DFT results

## Zr3Ti2Ge3 [P63/mcm]
r²SCAN+rVV10 results
shear modulus: 88 GPa
Young's modulus: 219 GPa